Ni$_3$Sb$_2$Se$_2$ (P-3m1) by r²SCAN → smallest unscreened plasma frequency for any polarisation direction 1.87 eV, free-carrier plasma frequency along the direction where it is highest 4.34 eV, rms Fermi velocity 5.82 10⁵ m/s, resistivity–MFP product 22.1 10⁻¹⁶ Ω m², minimum ρλ over the transport axes 16.3 10⁻¹⁶ Ω m², ρλ along the worst axis 76.5 10⁻¹⁶ Ω m²